## zinc-blende GaAs (space group F-43m), Si on Ga's site next to a vacancy of As, charge +1, spin 1/2, about Cs symmetry, nucleus: As with 4 Ga at 2.44 to 2.50 Å, 6.13 Å from the atom with the most spin, mean of 2 alike
PBEsol on HSE06 geometries results
remark: this charge is never the stable one; the isotropic part lacks core polarization; in a test radical the isotropic part was over 25% off the all-electron value
A_iso(⁷⁵As): 63.7 MHz
⁷⁵As anisotropic hyperfine constant b (A∥ = a + 2b): 10.2 MHz